Computed values

BaSnZr2O6 (Pmm2), -1% biaxial strain in the (001) plane / PET-MAD-S 1.6 (machine-learned potential) / energy relative to the unstrained cell: 2.265 meV/atom / mean in-plane stress, positive in tension: -2.369 GPa
CaMgPt6O8 (Pm-3), +1% biaxial strain in the (110) plane / PBE / energy relative to the unstrained cell: 1.206 meV/atom / mean in-plane stress, positive in tension: 1.600 GPa
PdNi3Si4 (Pm), -1% uniaxial strain along [001] / GFN1-xTB (tight binding) (remark: doubtful: it relaxed to a cell whose proportions differ from the given one's by over 8%) / energy relative to the unstrained cell: 0.278 meV/atom / uniaxial stress, positive in tension: -0.752 GPa
ordered Ge0.5Si0.5O2 (C2), +1.5% biaxial strain in the (001) plane, other dimensions held / PET-OMat-S (machine-learned potential) / energy relative to the unstrained cell: 1.661 meV/atom / mean in-plane stress, positive in tension: 1.052 GPa
ordered Cr2S1.5Se1.5 (R3), -0.8% uniaxial strain along [0001] / SevenNet-l3i5 (machine-learned potential) / energy relative to the unstrained cell: 0.178 meV/atom / uniaxial stress, positive in tension: -0.364 GPa
KCrS2 (R-3m), -3.6% biaxial strain in the (0001) plane, other dimensions held / SevenNet-0 (machine-learned potential) / energy relative to the unstrained cell: 22.73 meV/atom / mean in-plane stress, positive in tension: -5.209 GPa
L12 LiAl3, +0.75% uniaxial strain along [111] / CHGNet 0.3.0 (machine-learned potential) / energy relative to the unstrained cell: 0.152 meV/atom / uniaxial stress, positive in tension: 0.406 GPa
MgZnSiO4 (C2/m), -3% uniaxial strain along [010] / CHGNet 0.3.0 (machine-learned potential) / energy relative to the unstrained cell: 1.107 meV/atom / uniaxial stress, positive in tension: -1.752 GPa